First-principles data

According to HSE06 at r2SCAN's lattice, a pair made of phosphorus substituting for silicon and a vacancy on the carbon sublattice ($\mathrm{P_{Si}}$–$\mathrm{V_{C}}$) in 4H-silicon carbide (4H polytype, charge state +2, C_3v symmetry) has a mean distance from P to 3 C neighbours (for the defect's P) of 1.814 Å.
At the transition-state theory on rev-vdW-DF2//r2SCAN+rVV10 level, the reaction SiCl4 → SiCl3* + Cl* (dissociative adsorption) on Al(111) clean surface (1.10 nm² supercell) (remark: r2SCAN+rVV10 missed its lab check on barriers) shows a log10 of the rate constant of crossing the barrier in s⁻¹ (from the adsorbed state, 300 °C) of 6.8 and a log10 of the rate constant of crossing the barrier in s⁻¹ (from the adsorbed state, 400 °C) of 7.7.
According to PBEsol + defect scattering theory, N at a vacancy of Cu near Cu on Al's site in Cu2Al3 (P-3m1) (replacing one 2d Al atom) (remark: not checked against measurements) has a residual resistivity in the dilute limit (averaged over directions) of 35.1 μΩ cm per at.%.
At the rev-vdW-DF2 level, an ordered monolayer of the carboxylic acid C8H8O2 (R-COOH → RCOO* + H*, R = benzyl, H* on a surface anion) on bare wurtzite ZnO(10-10) (2.39 molecules per nm², 2 per cell) (remark: this kind of calculation missed its lab check) shows a monolayer thickness (from the uncoated surface's top atom to the molecules', not counting H) of 4.5 Å.
According to HSE06-D3(BJ)//r2SCAN+rVV10 with a ωB97M-V cluster correction, the etch step (*O)3Si(CF3) + HCl(g) → (*O)3SiCl + CHF3(g) (HCl replacing CF3) on single-silanol-terminated (101) surface of α-cristobalite SiO$_{2}$ with a hydroxyl density of 4.9 nm⁻² (cell area 1.63 nm²) (remark: not checked against measurements) has an adsorption energy before reaction (negative if bound) of -0.40 eV.
At the HSE06-D3(BJ)//r2SCAN+rVV10 level, the ligand transfer F* + PCl3 → Cl* + PFCl2, which hands Cl to a top Li atom (originally bonded to 5 F) on LiF(100) (1.18 nm² supercell) (remark: r2SCAN+rVV10 missed its lab check on barriers; the products lie above the transition state; the saddle covers only part of the step) shows an activation barrier (from the adsorbed state) of 1.53 eV and a transition-state energy (relative to the separated reactants) of 0.89 eV.
According to r2SCAN on r2SCAN+rVV10 geometries, adsorbed atomic O on clean bixbyite In$_{2}$O$_{3}$(111) surface (adsorbed at an areal density of 0.56/nm²) (remark: a bond of the surface opens) has a shift of the vacuum level by the adsorbate (relative to the adsorbate-free surface) of 0.27 eV.
According to r²SCAN, an O vacancy near the interface of Si4O5N2 on Si(001) (0.8 Å into the amorphous Si4O5N2 from interface 1, total charge 0, reaction: among the atoms of Si-Si + HF, a step that breaks F-H and forms Si-F and Si-H) (remark: one path at one site in one model; an end point may not be fully relaxed; may include a change elsewhere in the stack; not checked against measurements) has an energy of the initial state relative to the neutral site alone and HF in the gas of 0.27 eV.
At the r2SCAN with semicore states level, an O atom (bonded to 2 In and 1 Ga at 1.84 to 2.06 Å) in a-InGaO (In:Ga = 1:1) (no defects, quench #5) (remark: such values missed their lab check; a learned potential made the glass) shows a quadrupole coupling C_Q of ¹⁷O of 5.10 MHz.
According to r2SCAN+rVV10, trimethylchlorosilane adsorbed on clean GaP(110) (intact molecule, surface coverage 0.80 nm^-2) has a deformation energy of the surface of 0.07 eV, a deformation energy of the adsorbate of 0.08 eV, an interaction energy of the deformed adsorbate and surface of -0.81 eV and a nonlocal dispersion term of the adsorption energy of -0.34 eV.
According to ωB97M-V//ωB97X-D3(BJ), the entrance-channel complex of gas-phase protonolysis, WO$_{2}$Cl$_{2}$ + (CH$_{3}$)$_{3}$CNH$_{2}$ → WO$_{2}$((CH$_{3}$)$_{3}$CNH)Cl + HCl (spin-zero state) (remark: not checked against measurements) has an enthalpy at 298 K relative to the separated reactants of -97.5 kJ/mol.
At the PBEsol on rescaled r2SCAN geometries level, an additional He atom in a-WN (in one cell, at the most stable site, with nearby atoms N 2.18, N 2.20, N 2.40, W 2.68, W 2.81, W 2.93, W 3.00, W 3.01, W 3.07, W 3.10, W 3.28, W 3.40 Å away, without zero-point energy) (remark: not checked against measurements; a learned potential made the glass) shows a solution energy at the most stable site (per atom, from He gas) of 0.80 eV.
At the BEEF-vdW on rescaled rev-vdW-DF2 geometries level, O migration at W(100) (toward the bulk) (1.2 O atoms/nm², from the lowest-energy site within 2.15 Å below the surface to the lowest-energy site at a depth of 2.15–4.3 Å) (remark: the same calculation in rev-vdW-DF2 missed its lab check) shows an overall barrier (without zero-point energy) of 0.50 eV.
At the HSE06 on r2SCAN geometries level, a hydroxyl's O at interstitial H (charge -1; with two electrons trapped on metals) in amorphous In-Zn oxide (In:Zn = 2:1) (remark: such values missed their lab check; a learned potential made the glass; most sites may ionize in a larger cell; some sites aren't minima in HSE06; most sites include a lasting rearrangement of the glass; most sites are probably less stable than at charge +1) shows a size of the quadrupole coupling C_Q of ¹⁷O (mean over 33 sites) of 5.43 MHz, a size of the quadrupole coupling C_Q of ¹⁷O (lowest of 33 sites) of 4.10 MHz, a size of the quadrupole coupling C_Q of ¹⁷O (highest of 33 sites) of 7.49 MHz, a scatter (1σ) of the size of the quadrupole coupling C_Q of ¹⁷O (over 33 sites) of 0.79 MHz, a size of the quadrupole coupling C_Q of ¹⁷O (mean over the 6 sites where it's bonded to 2 In) of 5.58 MHz and a size of the quadrupole coupling C_Q of ¹⁷O (mean over the 7 sites where it's bonded to 2 In and 1 Zn) of 5.27 MHz.
According to HSE06, a pair made of carbon substituting for oxygen and tungsten substituting for hafnium ($\mathrm{C_{O}}$–$\mathrm{W_{Hf}}$) in ordered Hf$_{0.5}$Zr$_{0.5}$O$_{2}$ (Pc) (polar orthorhombic phase, Hf and Zr in alternate (001) planes, charge -1, spin 1/2, on the O site with 1 Hf and 2 Zr at a mean 2.11 Å, about C1 symmetry, nucleus: Zr with 7 O at 2.04 to 2.24 Å, 3.41 Å from the atom with the most spin) (remark: hardly checked against measurements for such a metal; the isotropic part lacks core polarization) has an axial ⁹¹Zr hyperfine coupling b (A∥ = a + 2b) of 0.60 MHz.
At the HSE06 on r2SCAN geometries level, an O atom (bonded to 1 In and 2 Ga; 3.67 Å from the defect) at interstitial H (charge -1; as H on metal; nearest metals In at 1.9 Å, In at 2.3 Å, Ga at 3.0 Å, Ga at 3.1 Å and In at 3.2 Å) in a-InGaO (In:Ga = 2:1) (remark: such values missed their lab check; a learned potential made the glass; usually not the lowest form at this charge) shows a quadrupole coupling C_Q of ¹⁷O of 5.39 MHz.
At the r2SCAN on r2SCAN+rVV10 geometries level, a surface O atom (bonded to H and 2 Hf, and to Al of the adsorbate; 0.1 Å above the adsorbate-free surface's top heavy atom) beside the adsorbed product of the step O-H* + AlMe2Cl → O-AlMeCl* + CH4 on hydroxylated (001) face of monoclinic-phase HfO$_{2}$ bearing 7.6 bridging OH groups per square nanometer (adsorbed at an areal density of 0.95/nm²) (remark: the product may have lower forms) shows a Bader charge of O (ground state) of -1.39 e and a Bader charge of O (with the core hole, counting its charge) of -1.04 e.
According to r²SCAN, a pair made of a vacancy on the selenium sublattice and a hydrogen interstitial ($\mathrm{V_{Se}}$–$\mathrm{H_{i}}$) in zinc-blende ZnSe (most stable configuration of each charge state) (remark: not checked against measurements) has a transition level above valence band (+1/-1) of 1.59 eV, a pressure coefficient of the transition level's height above the valence band (+1/-1) of -61 meV/GPa and a pressure coefficient of the transition level's depth below the conduction band (+1/-1) of 126 meV/GPa.
According to HSE06 ΔSCF on r2SCAN+rVV10 geometries, a C atom (bonded to H and 2 C; C-C 1.38 to 1.45 Å) of intact adsorbed Pt(MeCp)Me3 on amorphous InGaZnO4 with 6.9 OH per nm² (coverage 0.86 per nm²) (remark: its lab check passed, but had no case like this; one small patch, and a learned potential made the glass; the surface is metastable, as it has a lower form; partly dissociated, with a bond stretched by over 18%; a bond of the surface opens) has a core-level C 1s binding energy (from the vacuum level of the adsorbate-free surface, calibrated to one measured line) of 288.72 eV.
According to r2SCAN+rVV10, a vacuum-separated ZrO$_{2}$ (010) slab containing 6 cation planes and constructed from the non-centrosymmetric orthorhombic structure (space group Pca2_1) (polar axis: c, supercell: 2×1 (54 Å²), surfaces: bare, defects per supercell: 2 Y_Zr + 1 V_O, dopant position: outermost cation layer) (remark: this method missed its lab check; the doped film is only metastable with the dopants in the middle; includes a rearrangement of a face with the dopants in the middle) has a segregation energy from the film's middle (negative if favorable) of 0.117 eV per Y.
At the DD-PBE0 on HSE06 geometries level, a pair made of iron substituting for gallium and a lithium interstitial ($\mathrm{Fe_{Ga}}$–$\mathrm{Li_{i}}$) in β-gallium(III) oxide (charge +1, spin 5/2, on the Ga site with 6 O at a mean 2.00 Å, about C1 symmetry, nucleus: Ga with 4 O at 1.83 to 1.86 Å, 3.3 Å from the atom with the most spin) (remark: the isotropic part lacks core polarization) shows an isotropic ⁶⁹Ga hyperfine coupling a of 5.16 MHz and an axial ⁶⁹Ga hyperfine coupling b (A∥ = a + 2b) of 0.79 MHz.
According to HSE06, lithium substituting for aluminum ($\mathrm{Li_{Al}}$) in w-aluminum nitride (remark: the host's gap may be too narrow) has a transition level above valence band (+1/0) of 0.40 eV and a transition level below conduction band (+1/0) of 5.19 eV.
According to rev-vdW-DF2, subsurface H interstitial in TiN(100) (least strongly bound atom of the H adlayer (9.8 nm⁻², 7 per cell), lowest-energy site at a depth of 2.15 to 4.3 Å, other adatoms remaining on the surface) has a vibrational frequency of H in the fixed host (lowest of three modes) of 1233 cm⁻¹, a vibrational frequency of H in the fixed host (middle of three modes) of 1279 cm⁻¹ and a vibrational frequency of H in the fixed host (highest of three modes) of 1383 cm⁻¹.
At the PBEsol ΔSCF on r2SCAN+rVV10 geometries level, a surface Rh atom (bonded to 9 Rh, and to F of the adsorbate; level with the adsorbate-free surface's top heavy atom; one of 5 alike) beside the adsorbed product of the step WF6 → WF5* + F* on clean Rh(111) surface (adsorbed at an areal density of 1.01/nm²) (remark: its lab check passed, but had no case like this; the product may have lower forms) shows a core-level Rh 3d5/2 binding energy (from the Fermi level, calibrated to one measured line) of 306.86 eV and a core-level Rh 3d5/2 binding-energy shift (relative to the substrate's own line) of -0.36 eV.
According to r2SCAN with semicore states, an O atom (bonded to 3 In at 2.06 to 2.13 Å) in a-InGaO (In:Ga = 3:1) (no defects, quench #6) (remark: such values missed their lab check; a learned potential made the glass) has a quadrupole coupling C_Q of ¹⁷O of 4.58 MHz.
At the RPBE level, cubic AlAs (aluminum arsenide) (F$\bar{4}$3m) (under uniaxial compression along [111], all other stress components relaxed) (remark: not checked against measurements; in r2SCAN an instability sets in before the peak) shows an ideal compressive strength (first peak of the true stress) of 20.7 GPa and an engineering compressive strain at the peak stress of 22 %.
At the PBEsol on r2SCAN geometries level, dissolved Bi in Cu (Fm-3m) (remark: the same calculation in r2SCAN missed its lab check on differences between solutes) shows an equilibrium activation energy of diffusion by vacancies, from its most stable site of 1.53 eV.
At the r2SCAN+rVV10//rev-vdW-DF2 level, the reaction Ni(CH$_{2}$CHCH$_{2}$)$_{2}$* → Ni(CH$_{2}$CHCH$_{2}$)(CH$_{2}$CCH$_{2}$)* + H* on Ni-terminated δ-Ni$_{2}$Si(100) (axes b < a < c) precovered with 8.6 SiCl per nm² (supercell area of 1.05 nm²) (remark: the same calculation in rev-vdW-DF2 missed its lab check on clean surfaces' barriers; the layer has a lower arrangement that the search missed; the surface itself rearranges; the layer rearranges into a higher form than its reference, and a lower one may exist; the barrier may be too low, as DFT didn't follow the whole path; the clean surface was searched harder than the layer; it binds differently on the clean surface) shows an energy of the transition state less that on the clean surface, both relative to the gas of 6.95 eV.
At the PBEsol on r2SCAN+rVV10 geometries level, an MFM capacitor at 0 V (ferroelectric: Pca21 Hf$_{0.5}$Zr$_{0.5}$O$_{2}$ (111), both electrodes: Pt (111)) (6 cation planes thick, ordered alloy, fcc Pt strained to fit the film, abrupt single-domain model, polarization counted from cubic fluorite, with Y in place of all the outermost cations and 1/2 O removed for each outermost cation at its top interface, polarized away from the top interface) (remark: not checked against measurements) shows an out-of-plane electric field in the film (negative if it opposes the polarization) of -6.0 MV/cm.
According to HSE06, lithium substituting for magnesium ($\mathrm{Li_{Mg}}$) in tetragonal ordered Mg$_{0.5}$Zn$_{0.5}$Se (P$\bar{4}$m2) (ordered compound, μ$_{i}$ set to the pure elements) (remark: not checked against measurements) has a formation energy with Fermi level in mid gap of 0.89 eV, a most stable charge with Fermi level in mid gap of -1 e, a formation energy with Fermi level at valence band top (charge +1) of 1.46 eV and a formation energy with Fermi level at valence band top (charge -1) of 2.37 eV.
According to ωB97M-V//ωB97X-D3(BJ), the gas-phase ligand exchange GaH(C2H5)2 + SiH4 → GaH2(C2H5) + SiH3CH2CH3 (remark: not checked against measurements) has an activation enthalpy at 298 K (from separated reactants, singlet path) of 108.4 kJ/mol.
At the RPBE//rev-vdW-DF2 level, atomic H on Me-amd/Ir(111) (2.5 Me-amd per nm²) (1.61 nm² cell, Me-amd: N,N'-dimethylacetamidinate) (remark: the same calculation in rev-vdW-DF2 missed its lab check on clean surfaces) shows a formation energy (against H2(g)) of -0.29 eV.